compound, symmetry, system, functional, remark, ionization energy [eV], observed
alpha-quartz SiO2(0001) surface, -, 10.9 Å thin film, PBEsol, -, 8.4, SiO2 (amorphous): ionisation energy 9.4 eV
beta-TaNO(010) surface, P21/c, 10.1 Å thin film, PW91, -, 3.3, -
InGaSTe, Pmn21, "(100) surface, 4.1 Å film", PBEsol, -, 5.4, -
GaAl2PAs2(11-20) surface, P3m1, 4.0 Å thin film, PBE, -, 5.6, -
TaNbO5(010) surface, P21/m, 9.6 Å thin film, PBEsol, -, 6.2, -
ZrSiN2F2(010) surface, Fdd2, 4.9 Å thin film, PBEsol, -, 6.3, -
MoSSe, P-3m1, "sheet, 3 layers thick", r2SCAN+rVV10, doubtful, 4.8, -
WMoSe3Te, Pmn21, "sheet, 1 layer thick", optB88-vdW, doubtful, 5.4, -